Calculated properties

PBEsol predicts that neutral v_Si (next to 1 Si and 3 Sn) in Sn₃Si₅ (space group P4̄3m, no. 215) (cell size N_atoms = 32) has a mean outward shift of the defect site's first shell of neighbours of -0.258 Å and a largest shift of a host atom of 0.347 Å.

PBEsol predicts that neutral Al_Ga in AlGa₂N₃ (space group Imm2, no. 44) (cell size N_atoms = 30) has a mean outward shift of the defect site's first shell of neighbours of -0.048 Å and a largest shift of a host atom of 0.049 Å.

r2SCAN predicts that a neutral Al-on-As antisite (next to 1 Al and 3 Ga) in Ga2AlAs3 (space group P21) (24-atom cell) has a mean outward shift of the defect site's first shell of neighbours of 0.047 Å and a largest shift of a host atom of 0.119 Å.

PBEsol gives neutral Zn_In in In₂ZnS₄ (space group I4₁/amd, no. 141) (cell size N_atoms = 28) a mean outward shift of the defect site's first shell of neighbours of -0.086 Å and a largest shift of a host atom of 0.104 Å.

PBEsol gives a neutral Ni-on-Zr antisite in ZrNi4Zn (space group F-43m) (24-atom cell) a mean outward shift of the defect site's first shell of neighbours of -0.065 Å and a largest shift of a host atom of 0.225 Å.

PBEsol gives neutral Si_Ge (3-fold site) in Ge₂Si₃C₃Sn₂ (space group P3m1, no. 156) (cell size N_atoms = 30) a mean outward shift of the defect site's first shell of neighbours of -0.028 Å and a largest shift of a host atom of 0.034 Å.

r2SCAN gives a neutral In vacancy (site 2 of 2) in Sc3In2AlN6 (space group P4mm) (48-atom cell) a mean outward shift of the defect site's first shell of neighbours of 0.041 Å and a largest shift of a host atom of 0.136 Å.

PBEsol gives neutral v_Br in matlockite-type CaFBr (cell size N_atoms = 24) a mean outward shift of the defect site's first shell of neighbours of -0.002 Å and a largest shift of a host atom of 0.011 Å.

PBEsol predicts that neutral v_Ga (4-fold site) in Ga₄Na (space group I4/mmm, no. 139) (cell size N_atoms = 25) has a mean outward shift of the defect site's first shell of neighbours of -0.055 Å and a largest shift of a host atom of 0.071 Å.

PBE predicts that neutral v_Ta in AlTa (space group R3̄m, no. 166) (cell size N_atoms = 32) has a mean outward shift of the defect site's first shell of neighbours of 0.000 Å and a largest shift of a host atom of 0.057 Å.

PBE gives neutral v_O in NiO (space group R3̄m, no. 166) (cell size N_atoms = 28) a mean outward shift of the defect site's first shell of neighbours of -0.114 Å and a largest shift of a host atom of 0.119 Å.

PBEsol predicts that a neutral Ge-on-Cd antisite in Cr6CdGe (space group Pm-3) (32-atom cell) has a mean outward shift of the defect site's first shell of neighbours of -0.069 Å and a largest shift of a host atom of 0.069 Å.

r2SCAN predicts that neutral Hf_Ge (site 1 of 2) in ZrHfGe₂O₈ (space group C2, no. 5) (cell size N_atoms = 24) has a mean outward shift of the defect site's first shell of neighbours of 0.178 Å and a largest shift of a host atom of 0.182 Å.

PBEsol gives neutral v_Ba (site 1 of 3) in Ti₂HfBa₃O₉ (space group Cm, no. 8) (cell size N_atoms = 30) a mean outward shift of the defect site's first shell of neighbours of 0.024 Å and a largest shift of a host atom of 0.165 Å.

PBEsol predicts that neutral P_As (next to 1 Al and 3 In) in Al₃In₄P₅As₂ (space group Cm, no. 8) (cell size N_atoms = 42) has a mean outward shift of the defect site's first shell of neighbours of -0.065 Å and a largest shift of a host atom of 0.077 Å.

PBE+D3(BJ) predicts that a neutral S vacancy (site 2 of 6) in InSb3S6 (space group Cm) (30-atom cell) has a mean outward shift of the defect site's first shell of neighbours of -0.180 Å and a largest shift of a host atom of 0.188 Å.

PBE gives a neutral Zn-on-Na antisite in Na2ZnS2 (space group Ibam) (30-atom cell) a mean outward shift of the defect site's first shell of neighbours of -0.041 Å and a largest shift of a host atom of 0.129 Å.

PBEsol gives a neutral Mn vacancy in MnB2 (space group P6/mmm) (24-atom cell) a mean outward shift of the defect site's first shell of neighbours of -0.039 Å and a largest shift of a host atom of 0.048 Å.

PBEsol predicts that neutral v_Si (next to 1 Ge and 3 Si) in GeSi₄C (space group P3m1, no. 156) (cell size N_atoms = 24) has a mean outward shift of the defect site's first shell of neighbours of -0.421 Å and a largest shift of a host atom of 0.440 Å.

r2SCAN+D3(BJ) predicts that neutral v_S (site 2 of 2) in WSSe (space group P6̄m2, no. 187) (cell size N_atoms = 48) has a mean outward shift of the defect site's first shell of neighbours of -0.041 Å and a largest shift of a host atom of 0.042 Å.

PBEsol predicts that neutral Mn_Si in B20 MnSi (cell size N_atoms = 32) (remark: doubtful) has a mean outward shift of the defect site's first shell of neighbours of -0.024 Å and a largest shift of a host atom of 0.084 Å.

r2SCAN gives neutral v_Mg in MgNaAs (space group P4/nmm, no. 129) (cell size N_atoms = 48) a mean outward shift of the defect site's first shell of neighbours of 0.111 Å and a largest shift of a host atom of 0.236 Å.

PBE predicts that neutral v_Ga in Ga₂AgHf (space group P4/mmm, no. 123) (cell size N_atoms = 32) has a mean outward shift of the defect site's first shell of neighbours of -0.047 Å and a largest shift of a host atom of 0.084 Å.

PBE gives a neutral Sn vacancy (next to 4 Sn) in Sn3Ge5 (space group P3m1) (32-atom cell) a mean outward shift of the defect site's first shell of neighbours of -0.566 Å and a largest shift of a host atom of 0.608 Å.

PBE gives a neutral N vacancy (site 2 of 4) in Ge3Si3N8 (space group Imm2) (28-atom cell) a mean outward shift of the defect site's first shell of neighbours of 0.030 Å and a largest shift of a host atom of 0.127 Å.

rev-vdW-DF2 predicts that neutral v_Mo in MoWSeTe₃ (space group P3m1, no. 156) (cell size N_atoms = 24) has a mean outward shift of the defect site's first shell of neighbours of -0.051 Å and a largest shift of a host atom of 0.128 Å.

r2SCAN gives neutral v_Zn in defect chalcopyrite Al₂ZnSe₄ (cell size N_atoms = 35) a mean outward shift of the defect site's first shell of neighbours of -0.081 Å and a largest shift of a host atom of 0.093 Å.

PBE gives neutral v_Sn (next to 2 Ge, 1 Si and 1 Sn) in SnGeSi (space group Pm, no. 6) (cell size N_atoms = 24) a mean outward shift of the defect site's first shell of neighbours of -0.490 Å and a largest shift of a host atom of 0.683 Å.

LDA gives neutral Pt_Ti (site 1 of 2) in Pt₂Ti₂SiGe (space group P4̄m2, no. 115) (cell size N_atoms = 24) a mean outward shift of the defect site's first shell of neighbours of 0.074 Å and a largest shift of a host atom of 0.113 Å.

PBE+D3(BJ) gives a neutral S-on-Mo antisite in TaMoS4 (space group P-6m2) (24-atom cell) a mean outward shift of the defect site's first shell of neighbours of 0.050 Å and a largest shift of a host atom of 0.079 Å.

PBE gives neutral v_Ti (site 2 of 2) in NbTaTi₂C₄ (space group P2/m, no. 10) (cell size N_atoms = 32) a mean outward shift of the defect site's first shell of neighbours of 0.054 Å and a largest shift of a host atom of 0.105 Å.

PBE+D3(BJ) gives neutral v_Se in β-AuSe (cell size N_atoms = 36) a mean outward shift of the defect site's first shell of neighbours of -0.660 Å and a largest shift of a host atom of 1.708 Å.